DFT results

| compound | system | method | result |
|---|---|---|---|
| pre-reaction adduct in the vapor-phase ligand substitution WBr5 + SiH3N(CH3)2 → W(N(CH3)2)Br4 + SiH3Br | spin doublet | ωB97X-D3(BJ) | W-Br distance (bond that the reaction breaks) 2.44 Å; W-Br Mayer bond order (bond that the reaction breaks) 1.08; Si-N distance (bond that the reaction breaks) 1.81 Å; Si-N Mayer bond order (bond that the reaction breaks) 0.86; W-N distance (bond that the reaction forms) 2.36 Å; W-N Mayer bond order (bond that the reaction forms) 0.39 |
| transition state of the gas-phase ligand metathesis of WBr5 with TiCl4 yielding WBr4Cl and TiBrCl3 | doublet spin state, step 1 of the 2-step pathway | ωB97X-D3(BJ) | W-Br distance (bond that the reaction breaks) 2.44 Å; W-Br Mayer bond order (bond that the reaction breaks) 1.05; Ti-Cl distance (bond that the reaction breaks) 2.19 Å; Ti-Cl Mayer bond order (bond that the reaction breaks) 1.03; W-Cl distance (bond that the reaction forms) 3.12 Å; W-Cl Mayer bond order (bond that the reaction forms) 0.23 |